cubic Y2O3 [Ia-3], calcium incorporated on the yttrium sublattice (Ca(Y)), 8a site, CN = 6 (O), d_avg = 2.28 Å | DD-RSH-CAM (remark: the host's gap may be too wide; this method missed its lab check) | transition level ε(-/+) measured from the VBM 1.91 eV | transition level ε(-/+) measured down from the CBM 5.17 eV
Ga7AlAs8 [F-43m], Zr on Ga's site, an ordered alloy, on the 24g site with 4 As neighbours at a mean 2.46 Å | HSE06 (remark: spin-orbit coupling matters here, and is left out; less sure for a partly filled d or f shell; this method missed its lab check) | transition level ε(0/+) measured from the VBM 1.08 eV | transition level ε(0/+) measured down from the CBM 0.40 eV
monoclinic ZrO2 [P21/c], Cl on O's site next to Ga on Zr's site, in its lowest form at each charge | HSE06 (remark: not checked against measurements) | transition level ε(2-/0) measured from the VBM 5.04 eV | pressure coefficient of the energy separation from the VBM up to the (0/-2) level 3 meV/GPa | linear pressure coefficient of E_CBM − ε(0/-2) -6 meV/GPa
galena (PbS) [Fm-3m], Si on Pb's site | HSE06 + a hydrogenic model with r2SCAN's band mass (remark: spin-orbit coupling matters here, and is left out; this method missed its lab check) | transition level ε(+/2+) measured from the VBM 0.80 eV | transition level ε(+/2+) measured down from the CBM 0.00 eV | transition level ε(0/+) measured from the VBM 0.80 eV | transition level ε(0/+) measured down from the CBM 0.00 eV
hexagonal La2O3 [P-3m1], silicon incorporated on the lanthanum sublattice (Si(La)), total spin moment of 1 μB in the 0 charge state and 0 μB in the -1 charge state, with a metastable structure in the 0 charge state | DD-r2SCAN (remark: one charge is never the lowest (negative U)) | transition level ε(-/0) measured from the VBM 4.21 eV | transition level ε(-/0) measured down from the CBM 1.82 eV
rhombohedral LaAlO3, tungsten interstitial (W(i)) | DD-RSH-CAM (remark: a lower state may be missing; spin-orbit coupling matters here, and is left out; less sure for a partly filled d or f shell; r2SCAN misplaces the host's 4f levels; the host's gap may be too wide; the guest may have taken a host atom's site; this method missed its lab check) | transition level ε(4+/5+) measured from the VBM 3.29 eV | transition level ε(4+/5+) measured down from the CBM 3.13 eV | transition level ε(2+/4+) measured from the VBM 3.66 eV | transition level ε(2+/4+) measured down from the CBM 2.75 eV
4H-SiC [P63mc], As on Si's site next to a vacancy of Si, on the hexagonal site of Si and the quasi-cubic site of Si, net spin 1 μB at charge -2 and 0 μB at charge -3, in a metastable form at charge -2 | r2SCAN (remark: this method missed its lab check) | transition level ε(3-/2-) measured from the VBM 2.37 eV | transition level ε(3-/2-) measured down from the CBM 0.23 eV
BiSbTe3 [P2/m], Ga on Sb's site, an ordered alloy | G₀W₀@r2SCAN + r2SCAN+rVV10 relaxation energies (remark: an unsure finite-size correction; a charge may not be stable; a lower state may be missing; spin-orbit coupling matters here, and is left out; not converged with the cell's size; not checked against measurements) | transition level ε(2-/0) measured from the VBM 0.38 eV
m-HfO2, complex of magnesium incorporated on the hafnium sublattice and niobium incorporated on the hafnium sublattice (Mg(Hf)–Nb(Hf)), most favourable atomic arrangement for each defect charge | r2SCAN (remark: the pair may not be bound; its two charges lie on unlike sites or axes; not checked against measurements) | transition level ε(3-/2-) measured from the VBM 4.25 eV | pressure coefficient of the energy separation from the VBM up to the (-2/-3) level 30 meV/GPa | linear pressure coefficient of E_CBM − ε(-2/-3) -25 meV/GPa
alpha-Ga2O3 [R-3c], sulfur incorporated on the oxygen sublattice (S(O)) | r2SCAN with HSE06 band edges (remark: an unsure finite-size correction; the host's gap may be too narrow) | transition level ε(4+/5+) measured from the VBM 1.51 eV | transition level ε(4+/5+) measured down from the CBM 3.12 eV | transition level ε(0/4+) measured from the VBM 1.86 eV | transition level ε(0/4+) measured down from the CBM 2.78 eV
Pb2ZrTiO6 [R3m], Co on Zr's site | G₀W₀@r2SCAN + r2SCAN relaxation energies (remark: less sure for a partly filled d or f shell; the host's gap is unsure; not converged with the cell's size; not checked against measurements) | transition level ε(-/0) measured from the VBM 0.96 eV
HfSiO4 [I41/amd], complex of fluorine incorporated on the oxygen sublattice and a silicon-on-hafnium antisite (F(O)–Si(Hf)), most favourable atomic arrangement for each defect charge | DD-r2SCAN (remark: not checked against measurements) | transition level ε(-/0) measured from the VBM 6.23 eV | pressure coefficient of the energy separation from the VBM up to the (0/-1) level 41 meV/GPa | linear pressure coefficient of E_CBM − ε(0/-1) -17 meV/GPa
sapphire (Al2O3), complex of fluorine incorporated on the oxygen sublattice and the hydrogen interstitial (F(O)–H(i)), total spin moment of 1 μB in the -1 charge state and 0 μB in the -2 charge state, with a metastable structure in the -1 charge state | DD-r2SCAN (remark: one charge is never the lowest (negative U); it has rearranged away from the named sites) | transition level ε(2-/-) measured from the VBM 8.35 eV | transition level ε(2-/-) measured down from the CBM 1.80 eV
wurtzite CdS [P63mc], Ir on Cd's site | r2SCAN+rVV10 with HSE06 band edges (remark: spin-orbit coupling matters here, and is left out; less sure for a partly filled d or f shell; a charge may not be stable; an unsure finite-size correction) | transition level ε(2+/3+) measured from the VBM 0.05 eV | transition level ε(2+/3+) measured down from the CBM 2.18 eV
C [Fd-3m], O on C's site next to a vacancy of C, net spin 1 μB at charge +1 and 2 μB at charge 0 | HSE06 (remark: may be a broken-symmetry spin state) | transition level ε(0/+) measured from the VBM 1.75 eV | transition level ε(0/+) measured down from the CBM 3.55 eV
HfZrO4 [Pc], N on O's site, on the O site with 2 Hf + 2 Zr neighbours at a mean 2.19 Å, net spin 0 μB at charge +7 and 1 μB at charge +6, in a metastable form at charge +6 | HSE06 (remark: it has rearranged away from the named sites; one charge is never the lowest (negative U); an unsure charge correction; a lower structure may be missing) | transition level ε(6+/7+) measured from the VBM 3.77 eV | transition level ε(6+/7+) measured down from the CBM 1.85 eV
rutile GeO2, vanadium incorporated on the germanium sublattice, most favourable atomic arrangement for each defect charge | DD-r2SCAN (remark: not checked against measurements) | transition level ε(0/+) measured from the VBM 1.06 eV | pressure coefficient of the energy separation from the VBM up to the (+1/0) level 2 meV/GPa | linear pressure coefficient of E_CBM − ε(+1/0) 50 meV/GPa
ZnO, boron incorporated on the oxygen sublattice (B(O)) | HSE06 (remark: an unsure finite-size correction; the host's gap may be too narrow) | transition level ε(3+/5+) measured from the VBM 0.62 eV | transition level ε(3+/5+) measured down from the CBM 1.92 eV
Ag_Mo defect in a free-standing 2H-MoTe2 monolayer | rev-vdW-DF2 (remark: such values missed their lab check) | transition level ε(0/+) measured from the VBM 0.18 eV | transition level ε(0/+) measured down from the CBM 0.93 eV | Fermi-level position of the +1/0 charge-state transition, with the vacuum level as zero -4.90 eV | transition level ε(-/0) measured from the VBM 0.78 eV | transition level ε(-/0) measured down from the CBM 0.33 eV | Fermi-level position of the 0/-1 charge-state transition, with the vacuum level as zero -4.30 eV
Si, complex of a substitutional indium atom and the nickel interstitial (In(Si)–Ni(i)), total spin moment of 1 μB in the 0 charge state and 0 μB in the -1 charge state, with a metastable structure in the -1 charge state | HSE06 | transition level ε(-/0) measured from the VBM 0.79 eV | transition level ε(-/0) measured down from the CBM 0.35 eV
rhombohedral LiNbO3 [R3c], cobalt incorporated on the niobium sublattice (Co(Nb)) | HSE06 (remark: less sure for a partly filled d or f shell; a charge may not be stable; the host's gap is unsure; this method missed its lab check) | transition level ε(4-/3-) measured from the VBM 4.99 eV | transition level ε(4-/3-) measured down from the CBM 0.14 eV
ordered AlSb0.5As0.5 [P-4m2], rhenium incorporated on the aluminum sublattice (Re(Al)), alloy with an ordered atomic arrangement | r2SCAN+rVV10 with HSE06 band edges (remark: spin-orbit coupling matters here, and is left out; less sure for a partly filled d or f shell; a charge may not be stable) | transition level ε(+/2+) measured from the VBM 0.14 eV | transition level ε(+/2+) measured down from the CBM 1.20 eV
interstitial Pt atom in amorphous hydrogenated silicon nitride, a-SiN:H, containing 20 at.% H, mean of per-cell minimum-energy sites | DD-PBE0 on r2SCAN geometries (remark: not checked against measurements; the glass is a bond-switching model; charge or spin leaves the guest in some cells; this method may prefer other sites; the guest binds to a flaw of the glass in some cells) | transition level ε(2+/4+) measured from the VBM 0.62 eV
ordered In0.125Al0.875N [Cm], platinum interstitial (Pt(i)), alloy with an ordered atomic arrangement | r2SCAN with HSE06 band edges (remark: a lower state may be missing; spin-orbit coupling matters here, and is left out; less sure for a partly filled d or f shell; an unsure finite-size correction; the host's gap may be too narrow) | transition level ε(2+/4+) measured from the VBM 0.58 eV | transition level ε(2+/4+) measured down from the CBM 3.95 eV | transition level ε(+/2+) measured from the VBM 1.03 eV | transition level ε(+/2+) measured down from the CBM 3.50 eV